Computed values

| compound | symmetry | case | theory | net spin moment of the cell [μB] | largest spin moment on one atom [μB] |
|---|---|---|---|---|---|
| Fr2PtTe2 | Immm, No. 71 | neutral Pt-site vacancy (V_Pt), supercell size: 35 atoms | r2SCAN+rVV10 | 2 | 0.238 |
| Sr3SeF3 | R-3, No. 148 | O on the F site (O_F), 1 out of 12 | GGA-PBEsol | 1 | 0.017 |